Calculated properties

Ni single atom on a free-standing 1H-MoTe2 monolayer with a single O-for-Te substitution in the top Te layer was studied in rev-vdW-DF2 on r²SCAN+rVV10 geometries (remark: the same calculation in r2SCAN+rVV10 missed its lab check), where its E_bind at the most favourable binding site, free-atom reference, positive when bound equals 3.51 eV and its E_TS (through-sheet penetration, free atom = 0) equals -2.73 eV.
Within PBEsol (partly with r²SCAN force constants) + T-matrix and Boltzmann transport, a Ca_Ga center in monoclinic Ga2O3 (q = -1 defects on Ga(oct) sites at 1E20/cm³, excl. free-carrier scattering) (remark: the same calculation in r2SCAN missed its lab check on dopants that give free carriers; the longest shear waves are probably too slow) is found to have an average defect scattering rate of 1 THz phonons from mass contrast alone of 0.016 ns⁻¹.
The reaction Si-O + HCl → Si-Cl + H-O of one molecule with one Si-O bond in porous organosilica glass (SiCOH) with Me/Si = 2/3 (simulation cell: Si27C18O45H54) (site selected for a low-energy activated complex, Si–O distance 1.63 Å, first shell of 3 O and 1 C for the attacked Si and 2 Si for the leaving O, Si–O–Si = 144°) was studied in r²SCAN+rVV10 (remark: the glass is a bond-switching model), where its ZPE correction to the energy of the reactant complex (relative to the isolated molecule and pristine glass) equals 0.06 eV and its ZPE correction to ΔE_rxn (relative to the separated gas molecule and glass) equals 0.12 eV.
Within r²SCAN with a full core hole, an O atom (neighbours In at 2.15 Å (which has 5 O), In at 2.21 Å (6 O), In at 2.26 Å (6 O), In at 2.45 Å (5 O)) in amorphous In-Zn-O with In:Zn = 1:1 (sample 2, generated by quenching, no defect introduced, smeared by 1 eV, energy axis anchored to the peak position measured for ZnO) (remark: not checked against measurements; a learned potential made the glass) is found to have a X-ray absorption cross-section σ at O K-edge peak 1 of 2 of 0.99 Mb and a X-ray absorption cross-section σ at the 2nd of 2 O K-edge peaks of 0.95 Mb.
the reaction Ir(EtCp)* → Ir* + (EtCp)* on Ir(111) was studied in RPBE//rev-vdW-DF2 (remark: the saddle has no imaginary mode on a rigid slab; DFT didn't follow the whole path), where its E_a from the adsorbed reactant equals 2.63 eV.
an isolated Ir⁰–Pb⁰ atom pair (lowest state found, E(AB) − E(A) − E(B)) was studied in scalar-relativistic PBE0 (remark: not checked against measurements; lacks spin-orbit coupling, which matters here), where its interatomic potential at 1.2 Å equals 154.7 eV, its interatomic potential at 1.3 Å equals 100.3 eV, its interatomic potential at 1.4 Å equals 64.82 eV, its interatomic potential at 1.5 Å equals 40.90 eV, its interatomic potential at 1.6 Å equals 25.22 eV and its interatomic potential at 1.8 Å equals 8.259 eV.
Within harmonic transition-state theory on r²SCAN+rVV10//rev-vdW-DF2, CHCNC* dissociation into CHC* and CN* on Ru(10-15) (remark: the same calculation in rev-vdW-DF2 missed its lab check on barriers) is found to have a log10 k_f(200 °C) in s⁻¹ of 7.7, a log10 k_f(300 °C) in s⁻¹ of 8.9, a log10 k_f(400 °C) in s⁻¹ of 9.7 and a log10 of the reverse rate coefficient in s⁻¹ per surface site at 300 °C, for unit coverages of the reacting species of -8.5.
aqueous [TiCl5(H2O)]⁻ (octahedral, singlet) was studied in B3LYP-D4/C-PCM with no outer waters, where its d(O–H) of the most positively charged hydrogen equals 0.972 Å, its ZPE correction equals 80.5 kJ mol⁻¹ and its CN(Ti) equals 6.
magnesium-doped wurtzite ZnO (66.7% of cation sites) ((0001) growth plane, -3% biaxial strain, disorder represented by a single quasi-random Mg32Zn16O48 supercell) was studied in r²SCAN+rVV10 (remark: not checked against measurements), where its stiffened longitudinal acoustic velocity along c equals 8.17 km/s.
An F atom (bonded to 2 Zr of the surface) of reacted hexafluorobutadiene (split into C4F4 (on O and Zr) and 2 × F (on Zr)) on bare (-111) surface of monoclinic ZrO2 (surface coverage 0.75 nm⁻²) was studied in r²SCAN ΔSCF on r²SCAN+rVV10 geometries (remark: its lab check passed, but had no case like this; other products may be lower), where its fluorine 1s ionisation energy referred to the adsorbate-free surface's vacuum level after calibration against a single measured line equals 689.03 eV.
pseudomorphic Rh on V(110) was studied in rev-vdW-DF2 (remark: the same calculation in r2SCAN+rVV10 missed its lab check on wetting), where its layer 1 addition energy per atom, relative to the equilibrium bulk metal (negative: wets) equals -0.68 eV, its energy per atom to add ML 2, referenced to strain-free bulk metal equals 0.48 eV, its energy per atom to add ML 3, referenced to strain-free bulk metal equals 0.21 eV, its change in surface energy on adding the first monolayer, relative to the bulk metal equals -1.73 J/m2, its binding energy per atom of the first monolayer relative to free atoms (positive = bound) equals 6.79 eV and its overlayer-to-subsurface energy difference per atom, E_sub − E_surf, for the first ML capped by one substrate layer equals 0.46 eV.
As on Si's site next to interstitial O in α-quartz SiO2 in P3221 (charge 0, spin 1/2, about C1 symmetry, nucleus: O with 1 As at 1.72 Å, part of the defect and with the most spin) was studied in HSE06 hybrid DFT, where its site-projected net spin of p character (PAW sphere) equals 0.688 electrons.
the second intermediate in the aqueous cleavage of the Si-Si bond of Si(OH)3-SiH3 (a cluster model of silicon) by OH⁻ (2 further explicit waters, etchant at 1 mol/L, associative path; at this point: with the bond broken and a new group on the center) was studied in B3LYP-D4/C-PCM, where its internuclear distance of the scissile Si–Si bond to the leaving group equals 4.233 Å.
Within ωB97M(2)//PBE0-D3(BJ), the gas-phase reaction GeMe(OMe)3 → GeMe(OMe)2 + OMe (remark: not checked against measurements) is found to have a BDE_298 of 392.8 kJ mol⁻¹.
Mo in solid solution in Ti2N in P42/mnm (Δμ_i ≤ 0 and vacancy E_f ≥ 0 as the only bounds on the rich limits, no limits from other compounds) was studied in RPBE on r²SCAN geometries (remark: not checked against measurements; a lower, disordered structure isn't counted; this route is in doubt), where its activation energy for interstitial diffusion at equilibrium under Ti-rich conditions, referenced to the most stable site equals 4.96 eV and its activation energy for interstitial diffusion at equilibrium under N-rich conditions, referenced to the most stable site equals 6.73 eV.
Within r²SCAN with a full core hole, an O atom (of a hydroxyl; neighbours Zn at 2.08 Å (which has 5 O), Zn at 2.15 Å (5 O), In at 2.32 Å (6 O); H at 0.966 Å; 0.97 Å from the defect) at interstitial H (charge +1; as a hydroxyl; nearest metals Zn at 2.5 Å, Zn at 2.5 Å, Zn at 2.5 Å, In at 2.6 Å and Zn at 3.1 Å) in a-In–Ga–Zn–O with cation ratio In:Ga:Zn = 1:3:6 (broadening of 1 eV, energy axis shifted so the ZnO peak matches experiment) (remark: such values missed their lab check; a learned potential made the glass) is found to have an oxygen K-edge XAS onset (0.25 Mb cross-section threshold) of 533.18 eV, an absorption-weighted mean photon energy ⟨E⟩ at the O K edge from 528 to 548 eV of 539.50 eV, an E_peak (O K-edge XAS, peak 1 of 3) of 534.9 eV, an O K-edge XAS peak position (peak 2 of 3) of 539.7 eV and an energy of the 3rd of 3 peaks in the O K-edge XAS spectrum of 544.4 eV.
Within r2SCAN meta-GGA, an O atom (bonded to 2 In and 1 Ga; 2.77 Å from the defect) at an O vacancy (charge +2; the missing O was bonded to 2 In and 1 Ga; nearest metals In at 2.3 Å, In at 2.5 Å, Ga at 3.0 Å, In at 3.2 Å and Ga at 3.4 Å) in amorphous InGaZnO4 (remark: such values missed their lab check; a learned potential made the glass) is found to have a ¹⁷O quadrupolar coupling constant C_Q of 5.22 MHz and a η_Q of 0.48.
RbAu5 in P6/mmm (r2SCAN structure) was studied in PBEsol + Boltzmann transport with a constant mean free path (remark: not checked against measurements), where its transverse Lorentz-force magnetoresistance Δρ/ρ (mean over three axes, B × MFP = 100 T nm) equals 2.3 %, its transverse Lorentz-force magnetoresistance Δρ/ρ (mean over three axes, B × MFP = 1000 T nm) equals 50 %, its longitudinal orbital magnetoresistance Δρ/ρ at Bℓ = 100 T nm, averaged over three axes equals 1.1 % and its longitudinal orbital magnetoresistance Δρ/ρ at Bℓ = 1000 T nm, averaged over three axes equals 20 %.
the gas-phase dissociative ionization e⁻ + GaH2F → GaH2⁺ + F + 2 e⁻ was studied in r²SCAN-D4//ωB97X-D3(BJ) (remark: not checked against measurements), where its thermochemical threshold E_th(0 K) equals 12.78 eV.
substitutional S on the Sn site in freestanding 1T-SnS2 monolayer was studied in r²SCAN+rVV10 with spin–orbit coupling (remark: such values missed their lab check), where its acceptor level (−/0) above E_v equals 2.03 eV, its acceptor level (−/0) below E_c equals -0.08 eV, its vacuum-referenced (0/-1) charge transition level equals -5.08 eV, its double acceptor level (2−/−) above E_v equals 2.56 eV, its double acceptor level (2−/−) below E_c equals -0.60 eV and its vacuum-referenced (-1/-2) charge transition level equals -4.55 eV.
Within r2SCAN meta-GGA, a Na_i center in ordered Sc0.125Al0.875N in Cm (ordered alloy) (remark: a lower state may be missing) is found to have a number of unpaired electrons (q = +1) of 0.0 and a number of unpaired electrons (q = 0) of 1.
Within rev-vdW-DF2, Ni/Si-terminated NiSi(111) with adsorbed CH3CHCHN(CH3)CH3 is found to have a closest C(ads)–Si(surf) contact of 1.95 Å, a closest N(ads)–Si(surf) contact of 2.00 Å, an adsorbate C–C bond length of 1.53 Å and a max. C-N bond length (adsorbate) of 1.53 Å.
Within harmonic transition-state theory on r²SCAN+rVV10//rev-vdW-DF2, Al(CH3CH(CH2)CH3)(CH2CHCH2)* → Al(CH2CHCH2)* + CH3CH(CH2)CH3* over the Al/Ir-terminated IrAl (110) surface (remark: the same calculation in rev-vdW-DF2 missed its lab check on barriers) is found to have a log10 k_f(200 °C) in s⁻¹ of 1.9, a log10 k_f(300 °C) in s⁻¹ of 3.8, a log10 k_f(400 °C) in s⁻¹ of 5.1 and a log10 of the reverse rate coefficient in s⁻¹ per surface site at 300 °C, for unit coverages of the reacting species of 7.2.
Within r²SCAN+rVV10, cubic rocksalt (B1) Al0.75Sc0.25N with 8.33% lutetium substitution on the cation sublattice (zero external stress, random alloy modelled by one Al32Sc12Lu4N48 SQS) is found to have an effective coordination number of nitrogen of 5.7 and a d_mean(N), bond length of 2.104 Å.
oxygen vacancy near the Al2O3/GaN(0001) interface (4.8 Å into the amorphous Al2O3 from interface 1, the Ga face, (0001), of GaN against Al2O3, total charge +1, reaction: H in the O vacancy → the vacancy + H on a nearby anion) was studied in r²SCAN + transition-state theory with a kT/h prefactor (remark: one path at one site in one model; not checked against measurements), where its log10 of the ZPE-corrected forward rate constant in s⁻¹ at 125 °C equals -12.1, its log10 of the ZPE-corrected forward rate constant in s⁻¹ at 400 °C equals -1.6, its log10 k_r (s⁻¹, ZPE-corrected, T = 125 °C) equals 0.8 and its log10 k_r (s⁻¹, ZPE-corrected, T = 400 °C) equals 6.0.
Within scalar-relativistic r²SCAN, an isolated pair of neutral Ca and Br atoms (lowest electronic state found, spin-unrestricted) is found to have a N_α − N_β at R = 0.25 Å of 1, a N_α − N_β at R = 0.3 Å of 1, a N_α − N_β at R = 0.35 Å of 1, a N_α − N_β at R = 0.4 Å of 1, a N_α − N_β at R = 0.45 Å of 1 and a N_α − N_β at R = 0.5 Å of 1.
Within rev-vdW-DF2 on r²SCAN+rVV10 geometries, one HF molecule in hydrogenated amorphous silicon carbide (SiC:H) with 42% H (modelled as Si40C44H60) (at one cell's bottleneck, centred 1.13 Å from the nearest atom of the undisturbed glass, closest contact H to H 1.68 Å) (remark: not checked against measurements; the glass is a bond-switching model) is found to have an overall permeation barrier along the optimal minimum-energy path (MEP) through the glass, referenced to the isolated gas species of 0.81 eV and an overall diffusion barrier along the optimal minimum-energy path (MEP) through the glass, referenced to the lowest-energy site of 1.27 eV.
the reaction Ru(CH3C(O)CC(CH3)O)(acac)* → Ru(acac)* + CH3C(O)CC(CH3)O* on Al-terminated RuAl(100) (acac: acetylacetonate) was studied in optB88-vdW//rev-vdW-DF2 (remark: this method puts whole depositions too far uphill), where its ΔE_r (each adsorbed species calculated separately) equals 0.43 eV.
the gas-phase reaction W(NtBu)2(OEt)2 → W(NtBu)2(OEt) + OEt was studied in ωB97M(2)//PBE0-D3(BJ) (remark: not checked against measurements), where its BDE_298 equals 429.5 kJ mol⁻¹.
Within r²SCAN+rVV10, a shorted capacitor of polar (Pca21) HfO2 (001) between Ta(110) electrodes (8 cation planes thick, bcc Ta strained to fit the film, abrupt single-domain model, polarization counted from cubic fluorite) (remark: not checked against measurements) is found to have a minimum principal strain of the electrode matched to the film (tensile positive) of -4.4 % and an algebraically larger principal strain of the electrode made commensurate with the film (compression negative) of -2.7 %.
the gas-phase reaction WBr6 → WBr5 + Br was studied in a collision-limit estimate on r²SCAN-D4//PBE0-D3(BJ) (remark: not checked against measurements; spin-orbit coupling is treated only roughly), where its maximum possible log10 k∞ at 200 °C, k∞ in s⁻¹ equals -0.1, its maximum possible log10 k∞ at 300 °C, k∞ in s⁻¹ equals 3.0 and its maximum possible log10 k∞ at 400 °C, k∞ in s⁻¹ equals 5.1.
A Zn atom (bonded to 4 O; to 5 O without the defect; 2.02 Å from the defect) at an O vacancy (charge +2; the missing O was bonded to 1 Ga and 3 Zn; nearest metals Ga at 1.8 Å, Zn at 2.0 Å, Zn at 2.2 Å, Zn at 2.7 Å and In at 3.6 Å) in a-In–Ga–Zn–O with cation ratio In:Ga:Zn = 2:1:2 was studied in HSE06 on r²SCAN geometries (remark: such values missed their lab check; a learned potential made the glass), where its ⁶⁷Zn quadrupolar coupling constant C_Q equals 12.3 MHz.